Computed values

Formula; Space group; System; Theory; Remark; Result
V2AlC; P63/mmc; Cl trapped at a vacancy of Al, Cl next to 3 V; r2SCAN meta-GGA; -; "ħω_min of the three Cl normal modes (frozen host) 32 meV; intermediate ħω of the three localized Cl modes in a rigid host lattice 32 meV; highest of the three localised-mode energies of chlorine (frozen host) 38 meV"
hydroxylated α-cristobalite SiO₂(101) (single silanols, 4.9 OH/nm²); -; "Br atom (in Br2Sb; bonded to Sb; one of 2 alike) of the adsorbed product of the step O-H* + SbBr3 → O-SbBr2* + HBr, at a coverage of 0.61/nm²"; r²SCAN ΔSCF on r²SCAN+rVV10 geometries; "not checked against measurements; the product may have lower forms; less sure, as electrons probably drifted into a level that the hole pulls down"; "Br 3d5/2 BE shift (reference: Br attached to Sb in SbBr₃ vapor) -0.95 eV; final-state component ΔE_final of the Br 3d5/2 shift from Br bonded to Sb in SbBr₃ gas -0.55 eV"
BN; F-43m, #216; complex of B-site Si and a B vacancy, charge -1, spin 1/2, about Cs symmetry, nucleus: N with 2 B at 1.47 Å and 1 Si at 1.62 Å, 2.64 Å from the atom with the most spin; r²SCAN on HSE06 geometries; in a test radical the isotropic part was over 25% off the all-electron value; "¹⁴N isotropic hyperfine coupling constant 4.86 MHz; nitrogen-14 anisotropic hyperfine parameter (A∥ − a)/2 1.84 MHz"
gas-phase dissociative electron attachment e⁻ + PMe2(SiMe3) → PMe2 + SiMe3⁻; -; -; ωB97M-V//ωB97X-D3(BJ); not checked against measurements; thermochemical threshold at 0 K 2.21 eV
O vacancy near the SiO₂/Si(001) interface (model 3); -; 0.1 Å into the amorphous SiO2 from interface 1, total charge +1, reaction: Si-H-Si → Si-Si + H on a nearby anion; r2SCAN meta-GGA; "one path at one site in one model; more than one step, with one saddle converged; not checked against measurements"; "forward energy barrier 1.87 eV; activation energy of the reverse reaction 1.07 eV"
3C-SiC (F-43m) with O on 3.12% of the C sites (1.5×10²¹ cm⁻³); -; periodic array of neutral dopants, at the undoped r2SCAN lattice, site symmetry 3m, no spin-orbit coupling; TASK on r²SCAN geometries; "not checked against measurements; another form is close in energy, and other methods may prefer it"; "energy shift of the top of the valence band on doping, with the cores of the host atoms lined up -0.138 eV; retained spectral weight at the valence band maximum (VBM) 95 %; projection of the VBM state onto O 0.8 %; dopant-induced CB edge shift (host-core reference) -0.172 eV; Bloch character retained by the conduction band edge 96 %; O contribution to the conduction band minimum 1.4 %"
SiF₃-Ge(SiH₃)₃ + CH3C(O)OOH reaction in water (Si-Ge bond oxidation, cluster model of SiGe); -; reactants plus 3 explicit H2O, etchant conc. 1 M, multistep oxidative route; ωB97M-V/C-PCM//B3LYP-D4; "this method missed its lab check; the change with temperature is unreliable; ωB97M-V's barriers for Ge and SiGe are far above those from measured etch rates"; log10 of the reaction rate per bond in 1/s from the Eyring equation at 80 °C with 1 M etchant 1.7
Ti5Si3; P63/mcm; interstitial Os; r2SCAN meta-GGA; -; "Os magnetic moment 0 Bohr magnetons; trace of the relaxation volume tensor 17.0 Å3; shortest osmium-titanium distance 2.26 Å; shortest osmium-silicon distance 2.91 Å"
Ga vacancy near the interface of a SiO₂ layer on a GaN(1-100) substrate; -; 0.6 Å deep in GaN from interface 2, site coordinated by 3 N and 1 O; r2SCAN meta-GGA; "one site in one model; a metastable level in HSE06; a nearby site is lower; a lower state of another sort isn't counted; includes a wider rearrangement of the stack; not converged with the cell's size; the same calculation in HSE06 missed its lab check"; -1/-2 trap level above the GaN valence band edge 2.16 eV
4H-SiC; P6₃mc, #186; Al interstitial, 4H polytype, charge state +1; HSE06 (partly with r²SCAN force constants) + T-matrix; "not checked against measurements; the defect's scattering is probably a little low; a charged defect's resonance can depend on the cell's size; from a small supercell, whose images affect the defect strongly"; lowest-lying phonon scattering resonance frequency, phase-shift derived, sharp or broad 6.0 THz
gas-phase ion-pair formation e⁻ + SePh2 → SePh⁻ + Ph⁺ + e⁻; -; -; B2GP-PLYP-D3(BJ)//ωB97X-D3(BJ); not checked against measurements; thermochemical threshold at 0 K 9.09 eV
tetragonal (P42/nmc) HfO₂:N,H with anion-site concentrations of 3.12% N and 3.12% H; -; fully relaxed Hf₃₂O₆₀N₂H₂ supercell; r²SCAN+rVV10; not checked against measurements; "pseudocubic lattice parameter, shortest axis 5.046 Å; intermediate edge length of the pseudocubic cell 5.047 Å; longest pseudocubic lattice constant 5.167 Å"
decomposition of adsorbed CHC(C)CHCHC to adsorbed CHCCHCHC and adsorbed atomic carbon on Al-terminated Ni₂Al₃(10-11); -; -; r²SCAN+rVV10//rev-vdW-DF2; the same calculation in rev-vdW-DF2 missed its lab check; activation barrier relative to the adsorbed reactant 1.06 eV
clean Ru(0001); -; "band of the rock of CH3 bonded to N (mixed with the Hf-N stretch of N bonded to two C and Hf; skeletal bend at N bonded to two C and two Ru; the 4th highest in wavenumber of 4 such; 2 modes per cell) at the reacting site after the step Hf(NMe2)4 → Hf(NMe2)3* + NMe2*, A_cell = 1.0 nm²"; r²SCAN+rVV10; the product may have lower forms; fraction of the band's vibrational character from the assigned motion 26 %
atomic Cl on the Si-terminated hexagonal MoSi2(10-11) surface; -; most favorable site, 1.4 Cl atoms nm⁻²; RPBE on rescaled rev-vdW-DF2 geometries; the same calculation in rev-vdW-DF2 missed its lab check on pure metals; adsorption energy of Cl referenced to gaseous HCl minus ½ H₂, negative if exothermic -0.81 eV
AlN(10-10), with one NH2 on each top Al and one H on each top N; -; those unreacted N-H bonds that were held in place (11 per cell) around the step N-H* + Hf(NEtMe)4 → N-Hf(NEtMe)3* + HNEtMe, 0.9 nm² cell; finite-field PBEsol; "not checked against measurements; each bond is taken as a local mode"; total infrared stretching intensity before the reaction step, polarised perpendicular to the surface 118 km/mol
shorted FeCAP made of (001)-oriented Pca21 HfO₂ and (111)-oriented, titanium-terminated TiN electrodes; -; 8 cation planes thick, rock-salt TiN strained to fit the film, abrupt single-domain model, polarization counted from cubic fluorite, with 1 O removed for each outermost cation at its top interface, polarized toward the top interface; spin-polarized r²SCAN+rVV10 on geometries relaxed without spin; "not checked against measurements; an energy is sensitive to spin; includes any change in the interface's reconstruction"; formation energy of the O-deficient interface from the stoichiometric one, referenced to O₂ at 0 K without correction 5.66 eV per O removed
gaseous WH3; -; name: tungsten trihydride; binary-encounter-Bethe (BEB) theory on G0W0 levels//ωB97X-D3(BJ); not checked against measurements; "σ_ion (total, electron impact, 70 eV) 7.93 Å²; σ_ion (total, electron impact, 100 eV) 7.42 Å²; σ_ion (total, electron impact, 200 eV) 5.64 Å²; σ_ion (total, electron impact, 500 eV) 3.22 Å²; σ_ion (total, electron impact, 1000 eV) 1.93 Å²"
diffusion of the pair of substitutional Sb and a vacancy on Si sites along the (101) twin boundary in C54 TiSi2; -; in the a<b<c setting; r2SCAN meta-GGA; not checked against measurements; defect segregation energy, E_seg, from the TiSi₂ bulk to the boundary (negative for attraction) -1.17 eV
Cl diffusion along the coincidence interface of Cu(111) with bcc Ta(110); -; 14:10 coincidence cell, rotation angle 10.2°, Ta strained by 3.1% and -2.7%; RPBE; "the same calculation in r2SCAN missed its lab check; an idealized interface"; "vacancy-mediated migration barrier of substitutional Cl on Cu sites along [-101], as an Cl–vacancy pair 1.93 eV; vacancy-mediated migration barrier of substitutional Cl on Cu sites along [1-21], as an Cl–vacancy pair 1.93 eV; activation energy for migration of the Cl interstitial or interstitialcy along [-101] 1.67 eV; activation energy for migration of the Cl interstitial or interstitialcy along [1-21] 1.67 eV"
gaseous C2F3I; -; name: trifluoroiodoethylene; G0W0@ωB97X-D3(BJ)//ωB97X-D3(BJ); -; "binding energy of occupied level 7, counted from the highest, with levels of like energy grouped 17.1 eV; binding energy of occupied level 8, counted from the highest, with levels of like energy grouped 17.1 eV; binding energy of occupied level 9, counted from the highest, with levels of like energy grouped 18.8 eV; binding energy of occupied level 10, counted from the highest, with levels of like energy grouped 19.7 eV"
adsorbed CH₃C(CH)CH₂ on the Al/Cu-terminated (001) facet of the η2 phase of CuAl (lattice parameters a > c > b); -; -; rev-vdW-DF2; -; "shortest adsorbate-to-substrate C–Al bond distance 2.03 Å; maximum C–C bond distance in the adsorbate 1.50 Å"
amorphous In-Zn mixed oxide with a molar In-to-Zn ratio of 1:2; -; hydroxyl's H at interstitial H (charge +1); LAK on r²SCAN geometries; "such values missed their lab check, which had only other elements; a learned potential made the glass; some sites aren't minima in HSE06; some sites include a lasting rearrangement of the glass"; "magnitude of the ²H NQCC C_Q, 27-site average 0.225 MHz; smallest absolute ²H quadrupole coupling constant C_Q among 27 sites 0.085 MHz; largest absolute ²H quadrupole coupling constant C_Q among 27 sites 0.302 MHz; 1σ scatter of absolute ²H C_Q values over 27 sites 0.066 MHz; average absolute quadrupolar coupling constant C_Q of H-2, 3 sites with its O bonded to 2 In 0.222 MHz; avg. absolute ²H QCC (C_Q, 6 sites, attached O bonded to 2 In + 1 Zn) 0.218 MHz"
amorphous In-Ga mixed oxide with a molar In-to-Ga ratio of 1:5; -; "O atom (bonded to 3 Ga; 3.56 Å from the defect) at an O vacancy holding two H (charge +2; as one H on metal and a hydroxyl; the missing O was bonded to 3 Ga; nearest metals Ga at 1.9 Å, Ga at 1.9 Å, Ga at 3.1 Å, Ga at 3.8 Å and Ga at 3.9 Å)"; r2SCAN meta-GGA; "not checked against measurements; a learned potential made the glass; without the cell's charged background, about 0.2 eV higher per unit of positive charge; with the core hole its sign may differ"; "O 1s BE shift (initial state only) vs. mean O BE of the defect-free film 0.94 eV; initial-state ΔBE(O 1s) vs. the same atom without the defect 0.26 eV"